Simulation summary

Compound & System & Method & Remark & QCC C_Q for Zn-67 [MHz] \\
\hline
amorphous multicomponent oxide with In, Ga and Zn cations in a mole ratio of 1:3:6 & Zn atom (bonded to 4 O; to 3 O without the defect; 3.46 Å from the defect) at interstitial H (charge +1; as a hydroxyl; nearest metals Zn at 2.5 Å, In at 2.5 Å, Zn at 2.8 Å, In at 2.8 Å and Zn at 2.8 Å) & HSE06 on r2SCAN geometries & such values missed their lab check; a learned potential made the glass & 29.4 \\